Calculated properties

Compound, Case, Method, Remark, Result
O vacancy close to the Si(110)/SiO2 interface, "2.6 Å into the amorphous SiO2 from interface 1, total charge 0, reaction: Si-Si + H2 → Si-H + H-Si", RPBE, one path at one site in one model; may include a change elsewhere in the stack; not checked against measurements, forward activation energy 2.20 eV; reverse energy barrier 2.58 eV; reaction energy (negative = exothermic) -0.38 eV
cubic Y2O3, "hydrogen interstitial (H_i), net spin 0 μB at charge +1 and 1 μB at charge 0", HISS, one charge is never the lowest (negative U); this method missed its lab check, transition level ε(+/0) measured from the VBM 5.79 eV; donor ionization energy (+/0) 0.63 eV
gas-phase protolysis Si(CH3)3(N(CH3)2) + CH3C(O)OH → Si(CH3)2(N(CH3)2)(OC(CH3)(O)) + CH4, -, transition-state theory with Eckart tunneling on ωB97M-V//ωB97X-D3(BJ), this method missed its lab check on rates, log10 of the per-collision reaction probability at 100 °C in the high-pressure limit -27.7; log10 of the per-collision reaction probability at 200 °C in the high-pressure limit -23.4; log10 of the per-collision reaction probability at 300 °C in the high-pressure limit -20.6; log10 of the per-collision reaction probability at 400 °C in the high-pressure limit -18.5
planar-constrained hexagonal h-AlN with 33.3% of the cations replaced by Y, "clamped to the wurtzite phase's (0001) plane at +3% biaxial strain, one quasi-random Al32Y16N48 cell", r2SCAN+rVV10, not checked against measurements, lattice constant a 3.446 Å; unit-cell parameter c 4.676 Å
hydroxylated rutile SnO2(110) at terminal and bridging OH coverages of 4.7 and 4.7 per nm², "reaction O-ZnEt* + H2O → O-Zn(OH)* + C2H6 (co-reactant's ligand exchange; following O-H* + ZnEt2 → O-ZnEt* + C2H6; the grafted Zn is bonded to one O and one OH of the surface), 1.29 nm² cell", transition-state theory on r2SCAN+rVV10, this method missed its lab check on barriers; a lower path may exist; sensitive to the slab's thickness, "log₁₀ of the first-order rate constant for reaction from the adsorbed state, in s⁻¹, at 400 °C 5.0"
the reaction Rh(CH3)(PF3)2* + H* → Rh(PF3)2* + CH4* on Rh(100), -, r2SCAN+rVV10//rev-vdW-DF2, this method puts whole depositions too far uphill; a bond is so stretched that an adsorbate may be little more than its pieces; a ligand is bound by another atom than usual, ΔE of reaction with adsorbates at infinite separation 0.03 eV
vitreous Na2Si2O5, "one He atom, at one cell's lowest site, centred 2.31 Å from the nearest atom of the undisturbed glass, closest contact He to Na 2.35 Å", PBE0-D3(BJ) on r2SCAN+rVV10 geometries, not checked against measurements; a learned potential made the glass, "incorporation energy E_inc (free-gas reference, negative means bound) 0.02 eV"
Re cluster with 5 atoms on Cu(111), lowest flat-lying form, r2SCAN+rVV10, -, shortest Re-Re distance in the cluster 2.26 Å; nearest-neighbor distance to a surface Cu atom 2.52 Å; cluster charge by Bader (QTAIM) partitioning 0.21 e; Hirshfeld-partitioned net spin moment on the supported cluster 2.4 Bohr magnetons; adhesion energy relative to the free cluster frozen in its supported geometry (positive = bound) 11.87 eV